Simulation summary

SrNi2Sb2 (P4/nmm, No. 129), V_Sr[0], 30-atom simulation cell; r2SCAN meta-GGA; average displacement of first-nearest-neighbor atoms away from the defect site -0.017 Å; maximum change in position of a host atom 0.062 Å
CdSbO3 (R3, No. 146); DFT (PBEsol) (remark: doubtful); hole conductivity effective mass (directional harmonic mean) 2.238 m0
CaAu2Al (R-3m, No. 166), (11-20) surface, 8.9 Å slab; SG4 (remark: doubtful); density of states within about 0.2 eV of the Fermi energy 0.637 states/eV per atom
scrutinyite (PbO2), (010) surface, 8.9 Å slab; HSE12s (remark: doubtful: it includes the strain energy of another functional's geometry); E_surf 1.03 J m⁻²